Simulation summary

Rb$_{6}$Ca$_{5}$In$_{4}$Cl$_{20}$ (space group P1, triclinic) by r²SCAN+rVV10 -> calculated E$_{gap}$ 3.67 eV
Th$_{2}$SbTe (space group R$\bar{3}$m, rhombohedral) by DFT-PBEsol -> ΔH$_{f}$ -0.98 eV atom⁻¹
LiAg$_{2}$Sb (space group Cmcm, orthorhombic) by DFT-r2SCAN -> ρ 6.87 g/cm³, cohesive energy of the solid 2.67 eV atom⁻¹, electronic DOS g(E$_{F}$) 0.313 per eV per atom
Hf$_{2}$TlC MAX phase by DFT-PBEsol -> λ$_{ep}$⟨(ħω)²⟩ 153 meV², ω$_{ln}$ 17.6 meV
LiMg$_{4}$Sn$_{2}$B$_{6}$ (space group P$\bar{3}$m1, trigonal) by isotropic Eliashberg theory in r²SCAN -> superconducting T$_{c}$ within the isotropic approximation to Eliashberg theory 6.7 K
Mg$_{2}$Ga$_{2}$Se$_{5}$ (space group P$\bar{3}$m1, trigonal) by r²SCAN+rVV10 -> calculated Kane parameter E$_{p}$ for the transition across the lowest direct bandgap 0.82 eV, calculated absorption onset relative to the band gap 0.82 eV
Tl$_{3}$AsO$_{4}$ (space group Imm2, orthorhombic) by DFT-HSE06 -> volume per atom 20.8 Å³/atom
TeSe$_{2}$O$_{6}$ (space group P$\bar{3}$, trigonal) by r²SCAN+rVV10 -> volume per atom 15.2 Å³/atom
CdSb$_{8}$As (space group R3m, rhombohedral) by r²SCAN+rVV10 -> volume per atom 28.7 Å³/atom
BaSrSiSe$_{4}$ (space group P2$_{1}$, monoclinic) by r²SCAN+rVV10 -> formation energy with respect to competing phases -10 meV atom⁻¹
3R beta-In$_{2}$Se$_{3}$ by rev-vdW-DF2 -> ΔH$_{f}$ -0.48 eV atom⁻¹ [measured: In2Se3 (phase not stated): formation enthalpy = -345.6 kJ/mol, or -0.7164 eV/atom (298 K)]
BaAgBr$_{3}$ (space group Cmcm, orthorhombic) by DFT-r2SCAN -> high-frequency relative permittivity 3.98